First-principles data

formula & case & functional & remark & net Mo growth per cycle at 400 °C [atoms/nm²] \\
\hline
thermal ALD of molybdenum on Mo(110) with MoF5 as the precursor and 1,3-cyclohexadiene as the co-reactant & doses: 10 Pa for 2 s then 100 Pa for 10 s, with 5 s purges, chd: 1,3-cyclohexadiene & a mean-field microkinetic model on RPBE//rev-vdW-DF2 (worse than guessing on published processes) & this model missed its lab check; etching, with solid Mo2C favoured; that may be false, as this functional puts deposition too far uphill; etching may be this functional's error & -0.72 \\